Simulation summary

Compound, Space group, Method, Remark, Highest Γ-point phonon frequency [1/cm]
monoclinic TaNbMo2, "P2/m, monoclinic", SevenNet-l3i5 (machine-learned potential), without LO-TO splitting, 222
cubic In4As3P, "P-43m, cubic", DFT-PBE, without LO-TO splitting, 279
CoAl5, R-3c, DFT (LDA), without LO-TO splitting, 424
orthorhombic TaNbN2, "Imm2, orthorhombic", DFT-PBE, without LO-TO splitting, 581